DFT results

interstitial O atom in the vicinity of the a-SiO₂/a-InGaZnO₄ interface (1.7 Å into the amorphous InGaZnO4 from interface 2, bonded to 1 O at charge +2, bonded to 1 Ga + 1 In + 1 Zn at charge -2) was studied in HSE06 (remark: one site in one model; shallow levels aren't counted), where its thermodynamically stable charge state with E_F at the valence band maximum of amorphous InGaZnO₄ equals 2 e and its stable charge q with the Fermi energy at the amorphous InGaZnO₄ conduction-band edge equals -2 e.